Within r2SCAN meta-GGA, tetragonal Mn-Fe-Al compound MnFe₃Al₄ in P4/mmm, no. 123 is found to have a volume of 13.0 Å³ per atom.